Computed values

compound & space group & functional & remark & result \\
\hline
CsPbIrH6 & P3m1 & DFT-PBEsol & doubtful & directional harmonic mean hole mass ⟨1/m$_{h}$*⟩⁻¹ 1.660 m_0 \\
cubic AlF$_{6}$Fr$_{2}$Na & Fm-3m & LDA+SOC & doubtful & directional harmonic mean hole mass ⟨1/m$_{h}$*⟩⁻¹ 1.197 m_0 \\
cubic CsRbS & F-43m & DFT-PBEsol & doubtful & directional harmonic mean hole mass ⟨1/m$_{h}$*⟩⁻¹ 2.118 m_0 \\
tetragonal O$_{4}$SiZn$_{2}$ & I-42m & DFT-PBEsol & - & directional harmonic mean hole mass ⟨1/m$_{h}$*⟩⁻¹ 1.743 m_0; Hill-averaged shear modulus G$_{H}$ 34.95 GPa; E$_{VRH}$ 94.66 GPa; elastic modulus C$_{11}$ 138.6 GPa; elastic modulus C$_{12}$ 88.25 GPa \\